{"compound": "Cs2TiTe2S", "space_group": "Cmc21", "method": "the learned potential PET-MAD, at its own relaxed structure and not DFT's", "volume V after geometry optimisation with a machine-learned force field [Å^3/atom]": 40.72, "formation energy from a machine learning potential at its own optimized geometries [eV atom⁻¹]": -1.302, "ML-potential decomposition energy (negative if stable, all structures relaxed with the same potential) [meV/atom]": 37}
{"compound": "Y4NiC3", "space_group": "Immm", "method": "the learned potential PET-OMATPES, at its own relaxed structure and not DFT's", "volume V after geometry optimisation with a machine-learned force field [Å^3/atom]": 18.06, "formation energy from a machine learning potential at its own optimized geometries [eV atom⁻¹]": -0.376, "ML-potential decomposition energy (negative if stable, all structures relaxed with the same potential) [meV/atom]": 77}
{"compound": "Li2Mg2Te3", "space_group": "R-3m", "method": "the learned potential PET-MAD, at its own relaxed structure and not DFT's", "volume V after geometry optimisation with a machine-learned force field [Å^3/atom]": 29.23, "formation energy from a machine learning potential at its own optimized geometries [eV atom⁻¹]": -1.042, "ML-potential decomposition energy (negative if stable, all structures relaxed with the same potential) [meV/atom]": 94}
{"compound": "Ti2TaIn", "space_group": "Fm-3m", "method": "the learned potential PET-MAD, at its own relaxed structure and not DFT's", "volume V after geometry optimisation with a machine-learned force field [Å^3/atom]": 17.74, "formation energy from a machine learning potential at its own optimized geometries [eV atom⁻¹]": -0.105, "ML-potential decomposition energy (negative if stable, all structures relaxed with the same potential) [meV/atom]": 50}
{"compound": "La3YS", "space_group": "Pm-3m", "method": "the learned potential PET-MAD, at its own relaxed structure and not DFT's", "volume V after geometry optimisation with a machine-learned force field [Å^3/atom]": 35.50, "formation energy from a machine learning potential at its own optimized geometries [eV atom⁻¹]": -0.819, "ML-potential decomposition energy (negative if stable, all structures relaxed with the same potential) [meV/atom]": 169}
{"compound": "Th3Be2Si3H", "space_group": "P-62m", "method": "the learned potential PET-MAD, at its own relaxed structure and not DFT's", "volume V after geometry optimisation with a machine-learned force field [Å^3/atom]": 19.28, "formation energy from a machine learning potential at its own optimized geometries [eV atom⁻¹]": -0.636, "ML-potential decomposition energy (negative if stable, all structures relaxed with the same potential) [meV/atom]": 59}